Task: estimate the hybrid DFT (HSE06) result for nitrogen at the oxygen position (N_O) in MgO (charge 0, spin 1/2, about D3d symmetry, nucleus: Mg with 5 O at 2.07 to 2.12 Å and 1 N at 2.14 Å, 2.14 Å from the atom with the most spin, mean of 6 alike).
Answer: magnesium-25 quadrupole coupling constant eQV_zz/h -2.57 MHz, EFG asymmetry (Vxx − Vyy)/Vzz 0.23, Voronoi spin population of the atom 0.011 electrons, spin-up minus spin-down p occupation in the atom's PAW sphere 0.002 electrons and d contribution to the site's PAW-sphere spin magnetisation 0.002 electrons